lanthanum indium selenide LaInSe₂ (No. 4) / DFT-PBEsol (remark: doubtful: it relaxed to a cell whose proportions differ from the given one's by over 8%; without LO-TO splitting) / top zone-centre optical mode: 196 cm⁻¹
rubidium palladium hydride Rb₂PdH₆ (No. 225) / DFT-r2SCAN (remark: without LO-TO splitting) / top zone-centre optical mode: 1967 cm⁻¹